Simulation summary

When the band of the antisymmetric deformation of CH3 bonded to C (2 modes per cell) at the reacting site after the step O-H* + Hf(MeCp)2Me(OMe) → O-Hf(MeCp)Me(OMe)* + MeCpH on α-cristobalite SiO2(101) with 4.9 single silanols per nm² (1.6 nm² cell) is calculated with DFT (PBEsol) (remark: not checked against measurements; the product may have lower forms), the integrated IR absorption intensity per cell, polarised along the surface normal is 6.1 km/mol.

When the band of the Mo-O stretch of O bonded to Mo (one mode per cell) at the reacting site after the step MoF6 → MoF5* + F* on clean monoclinic HfO2(-111) surface (lateral cell size 1.3 nm²) is calculated with DFT (PBEsol) (remark: not checked against measurements; other bonds also changed, which the equation doesn't show; the product may have lower forms; rough, from few k-points), the IIR per cell (in-plane, x + y) is 160 km/mol.

When the band of the N-H stretch of weakly hydrogen-bonded NH bonded to two Si (2 modes per cell) at the reacting site before the step Ru(dmbd)(CO)3 → Ru(dmbd)(CO)2* + CO (dmbd = 2,3-dimethylbutadiene) on (0001) surface of β-Si3N4 bearing 6.0 NH2 and 6.0 NH per square nanometer (lateral cell size 1.5 nm²) is calculated with rev-vdW-DF2 (remark: not checked against measurements), the integrated IR absorption intensity per cell, polarised along the surface normal is 25 km/mol.

We ran r2SCAN+rVV10 on the band of the Si-Si stretch of SiH2 bonded to Cl and Si (mixed with the motion of the slab's own bonds; one mode per cell) at the reacting site after the step SiH3Cl(g) → SiH2Cl* + H* (at the two atoms of one dimer (bare Si and bare Si)) on Si(001)-2×1 surface without adsorbates (lateral cell size 2.4 nm²) (remark: not checked against measurements; the product may have lower forms) and found that its integrated IR absorption intensity per cell, polarised along the surface normal is 0.3 km/mol.